First-principles data

- reaction TiCpCl* → TiCl* + (Cp)* on Si-terminated C54-TiSi2(111) precovered with 8.8 Si per nm², A = 1.36 nm²: RPBE//rev-vdW-DF2 (remark: the saddle is mainly another motion than the bond's breaking) activation barrier from the adsorbed reactant 1.21 eV, reverse activation barrier from the separately adsorbed products 0.24 eV
- splitting of adsorbed Al(N(CH₃)₂)2I into surface-bound Al(N(CH₃)₂)2 and one iodine adatom on the aluminum-terminated (110) face of Al₃Ta: r²SCAN+rVV10//rev-vdW-DF2 (remark: the same calculation in rev-vdW-DF2 missed its lab check; the top lies below the separated reactants or products) activation barrier from the adsorbed reactant 0.53 eV, energy of the transition state relative to the gas-phase reactant -2.88 eV
- Ru(cyclo[CCHCHCHCHCH])(chd)* → Ru(chd)* + cyclo[CCHCHCHCHCH]* on Ru(101̄1), chd: 1,3-cyclohexadiene: r²SCAN+rVV10//rev-vdW-DF2 (remark: the same calculation in rev-vdW-DF2 missed its lab check) activation barrier from the adsorbed reactant 0.72 eV
- CF₃C(O)CC(O)O* → CF₂C(O)CC(O)O* + F* on Cu(111): r²SCAN+rVV10//rev-vdW-DF2 (remark: the same calculation in rev-vdW-DF2 missed its lab check) activation barrier from the adsorbed reactant 0.81 eV
- PH₃* → PH₂* + H* on Ir(111): RPBE//rev-vdW-DF2 (remark: the saddle is mainly another motion than the bond's breaking) activation barrier from the adsorbed reactant 0.36 eV, energy of the transition state relative to the gas-phase reactant -0.95 eV
- reaction MoCpN* → Mo(Cp)* + N* on Mo(111): rev-vdW-DF2 (remark: this method missed its lab check) activation barrier from the adsorbed reactant 0.84 eV
- surface decomposition of Si₂Cl₆* to SiCl₂SiCl₃* + Cl* on the Si termination of TaSi₂(101̄2): r²SCAN+rVV10//rev-vdW-DF2 (remark: the same calculation in rev-vdW-DF2 missed its lab check) activation barrier from the adsorbed reactant 0.42 eV, energy of the transition state relative to the gas-phase reactant -0.12 eV
- *MoOBr → *MoBr + *O on t-MoSi₂(112) (tetragonal phase, Si-terminated): r²SCAN+rVV10//rev-vdW-DF2 (remark: the same calculation in rev-vdW-DF2 missed its lab check) activation barrier from the adsorbed reactant 1.17 eV
- transfer of one CH₃ group from adsorbed Al(Me-amd)(CH₃)₂ to the Al/Sc-terminated Al₃Sc(111) surface to leave adsorbed Al(Me-amd)(CH₃), Me-amd: N,N'-dimethylacetamidinate: rev-vdW-DF2 (remark: this method missed its lab check) activation barrier from the adsorbed reactant 0.56 eV, energy of the transition state relative to the gas-phase reactant -0.76 eV
- CH₂CCH₂* → CH₂CCH* + H* on the N-terminated ε-TaN(101̄1) surface: RPBE//rev-vdW-DF2 activation barrier from the adsorbed reactant 0.46 eV, energy of the transition state relative to the gas-phase reactant -1.87 eV
- reaction Hdmap* → dmap* + H* on Al/Ni-terminated NiAl(110), Hdmap: 1-dimethylamino-2-propanol, dmap: 1-dimethylamino-2-propoxide: r²SCAN+rVV10//rev-vdW-DF2 (remark: the same calculation in rev-vdW-DF2 missed its lab check) activation barrier from the adsorbed reactant 0.30 eV, energy of the transition state relative to the gas-phase reactant -0.91 eV
- RhI₃* → RhI₂* + I* on Rh(111): rev-vdW-DF2 (remark: this method missed its lab check) activation barrier from the adsorbed reactant 0.23 eV, energy of the transition state relative to the gas-phase reactant -6.40 eV